Simulation summary

Q: What does r2SCAN+U+rVV10 give for the niobium molybdenum oxide NbMoO4 (space group Cmmm, no. 65)?
A: The hole mass in the lightest direction is 1.06 mₑ, the hole mass in the heaviest direction is 3.35 mₑ, the distance from the holes' edge to the other spin's is 0.00 eV and the holes' distance to the next band at their edge is 0.51 eV.